Cr2 P4 Ta1 W1 in Amm2, [100]–[010] shear strain: +6.75% by AM05 → theoretical E_gap 0.00 eV
Ba2 Cd1 Ge2 O7 in P-42₁m, with the lattice vectors of Ba₂ZnGe₂O₇ by LAK → theoretical E_gap 3.76 eV
Al2 Ga1 In3 N6 in P31m by HSE06@PBE → theoretical E_gap 1.86 eV
Al1 N5 Sc3 Y1 in Cm by MS2 → theoretical E_gap 0.55 eV